According to transition-state theory on rev-vdW-DF2//r²SCAN+rVV10 (no better than guessing on published processes), the initial uptake of (cyclopentadienyl)tris(dimethylamido)hafnium with no inhibitor on bare Cu(111) as against amorphous SiO2 with 4.1 × 10¹⁴ OH/cm² (gas-phase precursor at a pressure of 10 Pa) (remark: this method missed its lab check on sticking probabilities; first steps on ideal surfaces, not a film's selectivity; one patch of a glass that a learned potential made; the slab has a lower form; this approach missed its lab check on selectivity; uptake on Cu(111) may be too high) has a log10 of the uptake rate on Cu(111) over that on SiO2 (150 °C) of -1.6, a log10 of the uptake rate on Cu(111) over that on SiO2 (250 °C) of -2.5 and a log10 of the uptake rate on Cu(111) over that on SiO2 (350 °C) of -3.1.